Computed values

Crystal; Space group; Theory; Remark; Result
Hf₃ScGe₄Sb₄; P1̄; r²SCAN; -; volume 20.8 Å³/atom
FeIr₆Cu; P4/mmm; HSE06; doubtful; formation energy 0.05 eV/atom
Sn₂VSe₄Te₂; P3m1; optPBE-vdW; -; density of states within about 0.2 eV of the Fermi level 0.481 states/eV per atom
Pd₃Se₂; R32; rev-vdW-DF2; -; bulk modulus 95 GPa